SOGGA run on tetragonal Rh2Fe3 (I4/mmm) finished: net magnetic moment μ = 2.14 μ_B/atom [experimental value: Fe0.6Rh0.4 (alloy): saturation moment per atom = 2.26 μB (0 K)]